First-principles data

With r2SCAN with HSE06 band edges, we obtain for a substitutional Hf impurity at the Nb site (HfNb) in zeta-niobium pentoxide (with the pure elements as reservoirs) (remark: not checked against measurements) a defect formation energy with E_F halfway between the VBM and CBM of -0.85 eV and a ground-state defect charge for E_F − E_V = E_g/2 of -1 e.
With rev-vdW-DF2 with HSE06 band edges, we obtain for Cd on Ga's site in CuAu-ordered GaAlAs2 (P-4m2) (an ordered alloy, with the pure elements as reservoirs) (remark: not checked against measurements) a defect formation energy with E_F halfway between the VBM and CBM of 0.85 eV and a ground-state defect charge for E_F − E_V = E_g/2 of -1 e.
Calculations on a Ni interstitial (Ni_{i}) in molybdenite (molybdenum disulfide) (P63/mmc, No. 194) (with the pure elements as reservoirs) with rev-vdW-DF2 with HSE06 band edges (remark: a lower state may be missing; not checked against measurements) yield a defect formation energy with E_F halfway between the VBM and CBM of 0.40 eV and a ground-state defect charge for E_F − E_V = E_g/2 of 0.00 e.
With r2SCAN with HSE06 band edges, we obtain for a H interstitial (H_{i}) in 4H-silicon carbide (with the pure elements as reservoirs) (remark: a lower state may be missing; not checked against measurements) a defect formation energy with E_F halfway between the VBM and CBM of 2.20 eV and a ground-state defect charge for E_F − E_V = E_g/2 of 1 e.
With r2SCAN with HSE06 band edges, we obtain for interstitial Zn in zinc-blende GaAs (F-43m) (with the pure elements as reservoirs) (remark: a lower state may be missing; not checked against measurements) a defect formation energy with E_F halfway between the VBM and CBM of 2.37 eV and a ground-state defect charge for E_F − E_V = E_g/2 of 2 e.
Calculations on K on a lattice site (KSi) in diamond cubic silicon (Fd-3m, No. 227) (with the pure elements as reservoirs) with HSE06 hybrid DFT (remark: not checked against measurements) yield a defect formation energy with E_F halfway between the VBM and CBM of 5.10 eV, a ground-state defect charge for E_F − E_V = E_g/2 of 0.00 e, a charge-state +1 formation energy (E_F at the VB maximum) of 4.64 eV and a charge-state 0 formation energy (E_F at the VB maximum) of 5.10 eV.
With HSE06 hybrid DFT, we obtain for a Pt interstitial (Pt_{i}) in C (carbon) (Fd-3m, No. 227) (with the pure elements as reservoirs) (remark: a lower state may be missing; not converged with the cell's size; a hybrid suits this metal reservoir poorly; not checked against measurements) a defect formation energy with E_F halfway between the VBM and CBM of 22.85 eV, a ground-state defect charge for E_F − E_V = E_g/2 of 0.00 e, a charge-state +1 formation energy (E_F at the VB maximum) of 20.97 eV, a charge-state 0 formation energy (E_F at the VB maximum) of 22.85 eV, a charge-state -1 formation energy (E_F at the VB maximum) of 25.78 eV and a charge-state -2 formation energy (E_F at the VB maximum) of 30.80 eV.
With rev-vdW-DF2 with HSE06 band edges, we obtain for Bi on Ge's site in diamond-cubic Ge (Fd-3m) (with the pure elements as reservoirs) (remark: an unsure finite-size correction; not checked against measurements) a defect formation energy with E_F halfway between the VBM and CBM of 1.39 eV and a ground-state defect charge for E_F − E_V = E_g/2 of 1 e.
With rev-vdW-DF2 with HSE06 band edges, we obtain for a Cr interstitial (Cr_{i}) in B3 aluminum phosphide (with the pure elements as reservoirs) (remark: a lower state may be missing; not checked against measurements) a defect formation energy with E_F halfway between the VBM and CBM of 1.74 eV and a ground-state defect charge for E_F − E_V = E_g/2 of 1 e.
With rev-vdW-DF2 with HSE06 band edges, we obtain for a substitutional Zr impurity at the Dy site (ZrDy) in Dy2O3 (dysprosium oxide) (Ia-3, No. 206) (on the 8a site with 6 O neighbours at a mean 2.28 Å, with the pure elements as reservoirs) (remark: the guest's 4f shell is frozen; not checked against measurements) a defect formation energy with E_F halfway between the VBM and CBM of -0.74 eV and a ground-state defect charge for E_F − E_V = E_g/2 of 1 e.
With HSE06 hybrid DFT, we obtain for In on Si's site in HfSiO4 (I41/amd) (with the pure elements as reservoirs) (remark: not checked against measurements) a defect formation energy with E_F halfway between the VBM and CBM of 6.68 eV, a ground-state defect charge for E_F − E_V = E_g/2 of -1 e, a charge-state -1 formation energy (E_F at the VB maximum) of 10.29 eV and a charge-state -3 formation energy (E_F at the VB maximum) of 22.40 eV.
Calculations on a substitutional In impurity at the Be site (InBe) in wurtzite beryllium oxide (P63mc, No. 186) (with the pure elements as reservoirs) with r2SCAN with HSE06 band edges (remark: not converged with the cell's size; not checked against measurements) yield a defect formation energy with E_F halfway between the VBM and CBM of 7.18 eV and a ground-state defect charge for E_F − E_V = E_g/2 of 1 e.
Calculations on a Mg interstitial (Mg_{i}) in anatase (titanium dioxide) (with the pure elements as reservoirs) with r2SCAN with HSE06 band edges (remark: a lower state may be missing; not checked against measurements) yield a defect formation energy with E_F halfway between the VBM and CBM of -4.81 eV and a ground-state defect charge for E_F − E_V = E_g/2 of 2 e.
With r2SCAN with HSE06 band edges, we obtain for a substitutional Hf impurity at the Mg site (HfMg) in normal spinel magnesium aluminate (with the pure elements as reservoirs) (remark: not checked against measurements) a defect formation energy with E_F halfway between the VBM and CBM of -0.02 eV and a ground-state defect charge for E_F − E_V = E_g/2 of 2 e.
With HSE06 hybrid DFT, we obtain for a substitutional Cr impurity at the Ga site (CrGa) in zincblende gallium phosphide (with the pure elements as reservoirs) (remark: a hybrid suits this metal reservoir poorly; not checked against measurements) a defect formation energy with E_F halfway between the VBM and CBM of 1.30 eV, a ground-state defect charge for E_F − E_V = E_g/2 of -1 e, a charge-state +1 formation energy (E_F at the VB maximum) of 1.22 eV, a charge-state 0 formation energy (E_F at the VB maximum) of 1.43 eV, a charge-state -1 formation energy (E_F at the VB maximum) of 2.43 eV and a charge-state -2 formation energy (E_F at the VB maximum) of 4.45 eV.
Calculations on a substitutional Zr impurity at the W site (ZrW) in WO3 (tungsten trioxide) (P21/c, No. 14) (with the pure elements as reservoirs) with r2SCAN with HSE06 band edges (remark: not checked against measurements) yield a defect formation energy with E_F halfway between the VBM and CBM of -0.23 eV and a ground-state defect charge for E_F − E_V = E_g/2 of -2 e.
Calculations on a substitutional As impurity at the Sb site (AsSb) in zincblende aluminum antimonide (with the pure elements as reservoirs) with HSE06 hybrid DFT (remark: not checked against measurements) yield a defect formation energy with E_F halfway between the VBM and CBM of -0.47 eV, a ground-state defect charge for E_F − E_V = E_g/2 of 0.00 e and a charge-state 0 formation energy (E_F at the VB maximum) of -0.47 eV.
With rev-vdW-DF2 with HSE06 band edges, we obtain for interstitial As in Si2CN4 (Aea2) (with the pure elements as reservoirs) (remark: a lower state may be missing; not checked against measurements) a defect formation energy with E_F halfway between the VBM and CBM of 3.30 eV and a ground-state defect charge for E_F − E_V = E_g/2 of -1 e.
Calculations on S on N's site in Al7BN8 (Cm) (an ordered alloy, on the 2a site with 1 B + 3 Al neighbours at a mean 1.83 Å, with the pure elements as reservoirs) with rev-vdW-DF2 with HSE06 band edges (remark: a lower state may be missing; not converged with the cell's size; not checked against measurements) yield a defect formation energy with E_F halfway between the VBM and CBM of 2.02 eV and a ground-state defect charge for E_F − E_V = E_g/2 of 1 e.
With r2SCAN+rVV10 with HSE06 band edges, we obtain for an As interstitial (As_{i}) in 2H-molybdenum diselenide (with the pure elements as reservoirs) (remark: a lower state may be missing; not checked against measurements) a defect formation energy with E_F halfway between the VBM and CBM of 3.71 eV and a ground-state defect charge for E_F − E_V = E_g/2 of -1 e.
With rev-vdW-DF2 with HSE06 band edges, we obtain for C on Te's site in 2H-MoTe2 (P63/mmc) (with the pure elements as reservoirs) (remark: not checked against measurements) a defect formation energy with E_F halfway between the VBM and CBM of 2.55 eV and a ground-state defect charge for E_F − E_V = E_g/2 of 0.00 e.
With HSE06 hybrid DFT, we obtain for a substitutional W impurity at the Hf site (WHf) in 1T-hafnium disulfide (P-3m1, No. 164) (with the pure elements as reservoirs) (remark: a hybrid suits this metal reservoir poorly; not checked against measurements) a defect formation energy with E_F halfway between the VBM and CBM of 4.42 eV, a ground-state defect charge for E_F − E_V = E_g/2 of 0.00 e, a charge-state +2 formation energy (E_F at the VB maximum) of 3.35 eV, a charge-state +1 formation energy (E_F at the VB maximum) of 3.71 eV, a charge-state 0 formation energy (E_F at the VB maximum) of 4.42 eV and a charge-state -1 formation energy (E_F at the VB maximum) of 5.53 eV.
Calculations on a substitutional Fe impurity at the B site (FeB) in BN (boron nitride) (F-43m, No. 216) (with the pure elements as reservoirs) with r2SCAN with HSE06 band edges (remark: not checked against measurements) yield a defect formation energy with E_F halfway between the VBM and CBM of 7.02 eV and a ground-state defect charge for E_F − E_V = E_g/2 of 0.00 e.
Calculations on a substitutional Y impurity at the Sn site (YSn) in tetragonal tin monoxide (with the pure elements as reservoirs) with HSE06 hybrid DFT (remark: an unsure finite-size correction; a hybrid suits this metal reservoir poorly; not checked against measurements) yield a defect formation energy with E_F halfway between the VBM and CBM of -4.02 eV, a ground-state defect charge for E_F − E_V = E_g/2 of 1 e and a charge-state +1 formation energy (E_F at the VB maximum) of -4.20 eV.
Calculations on a substitutional Fe impurity at the Ga site (FeGa) in corundum-type gallium oxide (with the pure elements as reservoirs) with HSE06 hybrid DFT (remark: a hybrid suits this metal reservoir poorly; not checked against measurements) yield a defect formation energy with E_F halfway between the VBM and CBM of 0.62 eV, a ground-state defect charge for E_F − E_V = E_g/2 of 0.00 e, a charge-state +2 formation energy (E_F at the VB maximum) of -1.16 eV, a charge-state +1 formation energy (E_F at the VB maximum) of -0.34 eV, a charge-state 0 formation energy (E_F at the VB maximum) of 0.62 eV and a charge-state -1 formation energy (E_F at the VB maximum) of 4.49 eV.
With r2SCAN with HSE06 band edges, we obtain for a substitutional C impurity at the B site (CB) in cubic boron arsenide (with the pure elements as reservoirs) (remark: not checked against measurements) a defect formation energy with E_F halfway between the VBM and CBM of 2.80 eV and a ground-state defect charge for E_F − E_V = E_g/2 of 1 e.
Calculations on a substitutional C impurity at the Ce site (CCe) in fluorite ceria (with the pure elements as reservoirs) with rev-vdW-DF2 with HSE06 band edges (remark: not checked against measurements) yield a defect formation energy with E_F halfway between the VBM and CBM of 9.50 eV and a ground-state defect charge for E_F − E_V = E_g/2 of 0.00 e.
Calculations on a substitutional Cu impurity at the Zn site (CuZn) in wurtzite zinc oxide (P63mc, No. 186) (with the pure elements as reservoirs) with HSE06 hybrid DFT (remark: not checked against measurements) yield a defect formation energy with E_F halfway between the VBM and CBM of 2.31 eV, a ground-state defect charge for E_F − E_V = E_g/2 of 0.00 e, a charge-state +1 formation energy (E_F at the VB maximum) of 2.10 eV and a charge-state 0 formation energy (E_F at the VB maximum) of 2.31 eV.
Calculations on a C interstitial (C_{i}) in anosovite-type tantalum(V) nitride (in the growth that favours it most, with chemical potentials relative to the elements of 0 eV for C) with r2SCAN with HSE06 band edges (remark: a lower state may be missing; not checked against measurements) yield a defect formation energy with E_F halfway between the VBM and CBM of 0.82 eV.
Calculations on Sn on Ba's site in tetragonal BaTiO3 (P4mm) (with the pure elements as reservoirs) with HSE06 hybrid DFT (remark: the perfect host is probably unstable at 0 K; not checked against measurements) yield a defect formation energy with E_F halfway between the VBM and CBM of 4.57 eV, a ground-state defect charge for E_F − E_V = E_g/2 of 1 e, a charge-state +2 formation energy (E_F at the VB maximum) of 1.47 eV, a charge-state +1 formation energy (E_F at the VB maximum) of 2.88 eV and a charge-state 0 formation energy (E_F at the VB maximum) of 4.60 eV.
With r2SCAN with HSE06 band edges, we obtain for a substitutional C impurity at the Zr site (CZr) in ordered Hf0.5Zr0.5O2 (P-1, No. 2) (an ordered alloy, with the pure elements as reservoirs) (remark: not checked against measurements) a defect formation energy with E_F halfway between the VBM and CBM of 9.27 eV and a ground-state defect charge for E_F − E_V = E_g/2 of 0.00 e.
With rev-vdW-DF2 with HSE06 band edges, we obtain for a substitutional Ce impurity at the Y site (CeY) in cubic yttrium oxide (on the 8a site with 6 O neighbours at a mean 2.28 Å, with the pure elements as reservoirs) (remark: not checked against measurements) a defect formation energy with E_F halfway between the VBM and CBM of 0.21 eV and a ground-state defect charge for E_F − E_V = E_g/2 of 1 e.